Computed values

With WC, we obtain for NbW2C2N in P3m1 a density of states within about 0.2 eV of the Fermi energy of 0.210 states/eV per atom.

With DFT-PBEsol, we obtain for Cd3Ni4Si3 in Pm (ε_biax = +0.8% in the (100) plane) a density of states within about 0.2 eV of the Fermi energy of 0.286 states/eV per atom and an avg. in-plane stress (+ = tension) of 1.745 GPa.

With DFT (r2SCAN), we obtain for PbScY in I4/mmm a density of states within about 0.2 eV of the Fermi energy of 1.177 states/eV per atom.

Calculations on In2Pd3Co3Sb2 in Pmm2 with revPBE yield a density of states within about 0.2 eV of the Fermi energy of 0.736 states/eV per atom, a degree of spin polarisation around E_F of -31.54 % and a highest spin magnetic moment among all atomic sites of 1.237 μB.

With DFT (r2SCAN), we obtain for MoTiN2 in P-3m1 (remark: doubtful) a density of states within about 0.2 eV of the Fermi energy of 0.265 states/eV per atom.

Calculations on Li4AgInSn2 in R-3m (+1.5% uniaxial strain along [11-20], other dimensions held) with DFT-PBE yield a density of states within about 0.2 eV of the Fermi energy of 0.338 states/eV per atom, a total energy per atom referenced to zero strain of 0.899 meV/atom and a uniaxial stress (+ tensile, − compressive) of 1.183 GPa.

With DFT (LDA), we obtain for ZnSnSeTe in Pm a density of states within about 0.2 eV of the Fermi energy of 0.140 states/eV per atom.

Calculations on InPd2Sr2 in C2/c (uniaxial strain ε = +1.6% along [001]) with DFT (r2SCAN) yield a density of states within about 0.2 eV of the Fermi energy of 0.384 states/eV per atom.

With DFT (LDA), we obtain for NiCoGeSi in Pm a density of states within about 0.2 eV of the Fermi energy of 0.379 states/eV per atom.

Calculations on titanium aluminide (TiAl) in P-6m2 (P = 12 GPa) with DFT-PBEsol yield a density of states within about 0.2 eV of the Fermi energy of 1.130 states/eV per atom and a mean carrier speed at the Fermi energy of 3.165 10⁵ m/s.

With DFT-PBEsol, we obtain for Sn4Li3Pt in P2/m (lattice parameters set to PtCu3Sn4 values) a density of states within about 0.2 eV of the Fermi energy of 0.367 states/eV per atom.

With DFT-PBE, we obtain for WVCN in Pmm2 a density of states within about 0.2 eV of the Fermi energy of 0.138 states/eV per atom.

With LDA (VWN), we obtain for NbWO4 in Cmmm a density of states within about 0.2 eV of the Fermi energy of 0.487 states/eV per atom.

Calculations on TiFe2BaO6 in P4/mmm with PW91 yield a density of states within about 0.2 eV of the Fermi energy of 0.691 states/eV per atom, a degree of spin polarisation around E_F of -16.30 % and a highest spin magnetic moment among all atomic sites of 2.542 μB.

With DFT-PBEsol, we obtain for SnIn in Cmme (-4.5% (100) biaxial strain, out-of-plane dimension fixed) a density of states within about 0.2 eV of the Fermi energy of 0.475 states/eV per atom and a mean carrier speed at the Fermi energy of 10.65 10⁵ m/s.

With DFT-PBEsol, we obtain for Cu7GeSi in P3m1 (lattice parameters set to Co7GeSi values) a density of states within about 0.2 eV of the Fermi energy of 0.230 states/eV per atom.

Calculations on W2Si3C5 in R3m (uniaxial strain ε = -1% along [0001]) with DFT-PBEsol yield a density of states within about 0.2 eV of the Fermi energy of 0.281 states/eV per atom, a total energy per atom referenced to zero strain of 1.396 meV/atom and a uniaxial stress (+ tensile, − compressive) of -4.178 GPa.

With DFT-PBEsol, we obtain for SnAuCuPd in Pmm2 a density of states within about 0.2 eV of the Fermi energy of 0.366 states/eV per atom.

Calculations on Ga3AlN3Sb in P3m1 with DFT (r2SCAN) yield a density of states within about 0.2 eV of the Fermi energy of 0.141 states/eV per atom.

With DFT-PBE, we obtain for CPb3 in P-4m2 (ε_biax = +3% in the (001) plane) a density of states within about 0.2 eV of the Fermi energy of 0.546 states/eV per atom, a mean carrier speed at the Fermi energy of 6.434 10⁵ m/s and an avg. in-plane stress (+ = tension) of 1.504 GPa.

With DFT-PBEsol, we obtain for Co6NbTi in P-6m2 (+0.75% [0001]/[1-100] shear strain) a density of states within about 0.2 eV of the Fermi energy of 1.165 states/eV per atom, a highest spin magnetic moment among all atomic sites of 0.000 μB, a total energy per atom referenced to zero strain of 0.230 meV/atom and a shear stress component of 0.839 GPa.

Calculations on Mo3WN4 in P-3m1 (uniaxial strain ε = -1.5% along [0001]) with DFT (r2SCAN) yield a density of states within about 0.2 eV of the Fermi energy of 0.344 states/eV per atom, a total energy per atom referenced to zero strain of 4.939 meV/atom and a uniaxial stress (+ tensile, − compressive) of -10.41 GPa.

Calculations on RuPdPtCo in Pmmm (lattice parameters set to CoPtPdNi values) with DFT-PBE yield a density of states within about 0.2 eV of the Fermi energy of 1.597 states/eV per atom, a mean carrier speed at the Fermi energy of 3.012 10⁵ m/s, a degree of spin polarisation around E_F of -13.66 % and a highest spin magnetic moment among all atomic sites of 1.614 μB.

Calculations on MnFe3 in P-6m2 with DFT-PBEsol yield a density of states within about 0.2 eV of the Fermi energy of 1.205 states/eV per atom and a mean carrier speed at the Fermi energy of 3.196 10⁵ m/s.